| Compound | Space group | Method | E_form [eV/atom] |
|---|---|---|---|
| B4NbTi | P6/mmm | r2SCAN+rVV10 | -0.97 |